First-principles data

β-trisilicon tetranitride (P63/m, No. 176), C_Si–Mg_Si, charge -1, spin 1/2, about C1 symmetry, nucleus: N with 2 Si at 1.70 Å, with the most spin by DD-PBE0 on HSE06 geometries → isotropic ¹⁴N hyperfine coupling a 27.9 MHz, axial ¹⁴N hyperfine coupling b (A∥ = a + 2b) 32.0 MHz, quadrupole coupling eQVzz/h of ¹⁴N 4.23 MHz, net spin on the atom (in its Voronoi cell) 0.653 electrons
wurtzite aluminium nitride, point defect Os_Al, charge +2, spin 1/2, about Cs symmetry, nucleus: N with 1 Os at 1.88 Å and 3 Al at 1.95 to 1.98 Å, 1.88 Å from the atom with the most spin, mean of 2 alike by PBEsol on HSE06 geometries → isotropic ¹⁴N hyperfine coupling a -0.27 MHz, axial ¹⁴N hyperfine coupling b (A∥ = a + 2b) 4.97 MHz, quadrupole coupling eQVzz/h of ¹⁴N 1.28 MHz, net spin on the atom (in its Voronoi cell) 0.094 electrons
wurtzite gallium mononitride (P63mc, No. 186), B_Ga–Ga_i, charge 0, spin 1/2, about Cs symmetry, nucleus: N with 4 Ga at 1.91 to 1.98 Å, 2.66 Å from the atom with the most spin, mean of 2 alike by r2SCAN on HSE06 geometries (remark: in a test radical the isotropic part was over 25% off the all-electron value) → isotropic ¹⁴N hyperfine coupling a 3.90 MHz, axial ¹⁴N hyperfine coupling b (A∥ = a + 2b) 0.61 MHz
c-boron nitride, C_B–Mg_B, charge -1, spin 1/2, about C1 symmetry, nucleus: N with 1 C at 1.40 Å, 2 B at 1.50 to 1.54 Å and 1 Mg at 1.84 Å, 1.4 Å from the atom with the most spin by PBEsol on HSE06 geometries (remark: this charge is never the stable one) → isotropic ¹⁴N hyperfine coupling a -4.90 MHz, axial ¹⁴N hyperfine coupling b (A∥ = a + 2b) 1.05 MHz, quadrupole coupling eQVzz/h of ¹⁴N -4.19 MHz, net spin on the atom (in its Voronoi cell) 0.019 electrons